DFT results

Compound  Space group  Functional  Calculated density [g cm⁻³]  Energy above the convex hull of competing phases [meV per atom]  Cohesive energy of the solid [eV/atom]
HgP2  P63/mmc  r2SCAN+rVV10  6.46  38  2.57
La3MnW5ReO24  P1  r2SCAN  6.51  40  6.45